Simulation summary

Within DFT-r2SCAN, Au3Sb2 (R-3m) is found to have a Bader volume averaged over Au sites of 22.8 Å3 and a Bader volume averaged over Sb sites of 21.9 Å3.
K2AgNp2Se6 (P-1) was studied in r²SCAN+rVV10, where its energy above hull (E_hull) equals 111 meV per atom, its cohesive energy of the solid equals 4.10 eV atom⁻¹, its density equals 5.61 g cm⁻³ and its ΔEf with SOC equals -1.279 eV atom⁻¹.
Mn5Pd6In (P2/m) was studied in DFT-r2SCAN, where its shortest Mn–Pd bond length equals 2.70 Å and its shortest Pd–In bond length equals 2.76 Å.
Sc2CoAl3 (P6_3/mmc) was studied in DFT-r2SCAN, where its C11 equals 214 GPa, its C12 equals 53.6 GPa, its C13 equals 53.8 GPa, its C33 equals 227 GPa and its C44 equals 96.9 GPa.
Ba2YSe3 (C2/m) was studied in r²SCAN+rVV10, where its interband ε2 averaged over 800–2500 nm equals 1.4.
Within DFT-r2SCAN, Pb2(PO4)I (P2_1/c) is found to have a valence-band separation Ev1 − Ev2 of 0.00 eV.
Ba2SrUO6 (R-3) was studied in r²SCAN shifted to the HSE06 gap, where its no(589 nm) equals 1.97 and its n (E ∥ c, λ = 589 nm) equals 1.95.
Rb3Pr2SmO6 (C2/m) was studied in DFT-r2SCAN, where its hole mass 11° off the a-axis equals 2.6 m_0, its hole mass along the b-axis equals 3.3 m_0 and its mh* (11° from c*) equals 5.7 m_0.
Y2Rh4Pt2B (I4/mmm) was studied in DFT-r2SCAN, where its shortest Rh–B bond length equals 2.11 Å, its shortest Pt–B bond length equals 2.12 Å and its shortest Y–Rh bond length equals 2.90 Å.
Within DFT-r2SCAN, BaPtCuIn5 (Imm2) is found to have a B0 of 62 GPa.
Sr2Pd3ZnGa4 (P-4m2) was studied in DFT-r2SCAN, where its CIE L* equals 86, its a* (CIELAB colour) equals -5, its CIE b* equals 6 and its CIELAB chroma C* equals 8.
CsFe2F6 (Pnma) was studied in DFT-HSE06, where its maximum absolute site-projected moment within Fe spheres equals 4.10 μ_B and its maximum absolute site-projected moment within F spheres equals 0.12 μ_B.